First-principles data

| compound | space group | case | method | volume per atom [A^3/atom] |
|---|---|---|---|---|
| Hf₂OCl₅ | I4/mmm, #139 | (001) biaxial strain, ε = +2% | PET-OMat-S (machine-learned potential) | 28.7 |
| Ti₂TaIr | P4₂/mmc, #131 | - | DFT-PBEsol | 15.7 |